Formula, System, Method, Shortest Re-Mo distance from the solute [Å], Bader charge of the Re solute [e], Voronoi atomic volume of segregated Re [Å3]
Re solute atom at the Σ9 (114) symmetric tilt grain boundary about the [1-10] axis in body-centred cubic Mo, "most stable site, one solute atom per 0.84 nm²", r2SCAN meta-GGA, 2.54, -0.96, 14.8